When an O atom (bonded to 2 In and 1 Ga; 2.38 Å from the defect) at an O vacancy (charge 0; the missing O was bonded to 1 In, 2 Ga and 1 Zn; nearest metals Zn at 1.5 Å, Ga at 1.7 Å, Ga at 2.3 Å, In at 2.4 Å and Ga at 3.7 Å) in low-density a-InGaZnO4 (ρ = 5.53 g/cm³) is calculated with r2SCAN (remark: such values missed their lab check; a learned potential made the glass), the ¹⁷O NMR quadrupolar coupling parameter C_Q is 5.83 MHz and the quadrupolar asymmetry is 0.30.